Computed values

When a two-dimensional crystal of Hf₂S₃Se [P2₁/m, monoclinic] (2L) is calculated with rVV10, the IP is 6.12 eV.